Simulation summary

1. tetragonal Ba2 Pd4 Sb1 Sn3 (P-4m2, #115): r2SCAN mass density 7.94 g cm⁻³
2. triclinic C8H12N2O3 (P-1, #2): r2SCAN+rVV10 electron occupation of the 2p subshell per carbon atom 2.7, C 2p-band center vs. VBM (occupied states) -5.12 eV, electron occupation of the 1s subshell per hydrogen atom 0.6, H 1s-band center vs. VBM (occupied states) -5.67 eV, electron occupation of the 2p subshell per oxygen atom 4.8, O 2p-band center vs. VBM (occupied states) -3.27 eV
3. monoclinic Cr1 F6 Zn2 (P21/c, #14): r2SCAN+U magnetization 0.41 T
4. Rb2ScGaI6 (R-3): r2SCAN+rVV10 electron occupation of the 5p subshell per iodine atom 5.4, I 5p-band center vs. VBM (occupied states) -1.81 eV
5. orthorhombic Au2 La1 Sr1 (Amm2, #38): r2SCAN real permittivity ε′ at 633 nm -6.0, imaginary part of the dielectric function at 633 nm 8.1
6. trigonal Hf1 O8 P2 Rb2 (P-3, #147): r2SCAN Vzz(Rb) -2.54 ×10²¹ V/m², η of the EFG at Rb 0.00, magnitude of e²qQ/h at the Rb site 8.19 MHz, position of the highest-frequency peak in the rubidium NQR spectrum 4.09 MHz, Vzz(Hf) 3.07 ×10²¹ V/m², η of the EFG at Hf 0.00
7. tetragonal Cu1 Mg30 Mn1 O32 (P4/mmm, #123): r2SCAN+U V/N 9.3 A^3/atom
8. Y2ScPd2 (P4/mbm): r2SCAN Vzz(Y) -4.40 ×10²¹ V/m², η of the EFG at Y 0.95, Vzz(Sc) 1.84 ×10²¹ V/m², η of the EFG at Sc 0.00, magnitude of e²qQ/h at the Sc site 9.79 MHz, position of the highest-frequency peak in the scandium NQR spectrum 2.10 MHz
9. tetragonal Ba2 Cu1 F2 O2 (I4/mmm, #139): r2SCAN+U Vzz(F) 1.62 ×10²¹ V/m², η of the EFG at F 0.00
10. CaTiV(PO4)3 (Cc): r2SCAN+U n-type DOS effective mass 13 m_0, conduction-band effective DOS at room temperature 1.2e+21 cm⁻³, splitting between the lowest CB and the next like-spin CB 0.00 eV, opposite-spin CB edge relative to the overall CB minimum 0.04 eV, effective mass of holes 11 m_0, hole density-of-states effective mass 7.5 m_0
11. tetragonal Li1 Pd5 Tl2 (I4/mmm, #139): r2SCAN imaginary part of the interband dielectric function at 3 eV 9.6, imaginary part of the interband dielectric function at 5 eV 5.1
12. UI2Cl (Cmcm): r2SCAN+rVV10 avg. Bader vol. (U) 22.4 Å³, avg. Bader vol. (I) 43.0 Å³, avg. Bader vol. (Cl) 31.3 Å³
13. monoclinic Cl1 I5 Tl6 (C2/m, #12): r2SCAN+rVV10 nearest-neighbour bond length d(Tl–Cl) 3.20 angstrom, nearest-neighbour bond length d(Tl–I) 3.43 angstrom
14. monoclinic C8H16N4O5 (P21, #4): r2SCAN+rVV10 shifted to the HSE06 gap long-wavelength refractive index 1.64, optical permittivity ε_opt 2.71, real part of the complex refractive index at 589 nm 1.67, birefringence in the long-wavelength limit 0.109, 589 nm birefringence 0.114, Vd 45
15. triclinic C34H22N6O14Zn4 (P-1, #2): r2SCAN+rVV10 elastic modulus c44 24.0 GPa, elastic modulus c55 21.9 GPa, elastic modulus c66 20.5 GPa, elastic modulus c14 -5.9 GPa, elastic modulus c15 -8.5 GPa, elastic modulus c16 -4.8 GPa
16. orthorhombic iron trialuminide (Cmcm, #63): r2SCAN modulus of rigidity 80.3 GPa, Young's modulus E 196 GPa, Poisson's ratio 0.22, mass density 4.04 g cm⁻³, K 117 GPa, universal elastic anisotropy index 0.29 [measured: FeAl3 (C2/m): Young's modulus 136 GPa, density 3.89 g/cm³]